Simulation summary

At the DD-RSH-CAM with spin-orbit coupling level, LiMgCd<sub>3</sub>P<sub>3</sub> (space group Cm, #8) shows a theoretical energy by which the lowest direct gap exceeds the band gap with the DD-RSH-CAM functional of 0.00 eV.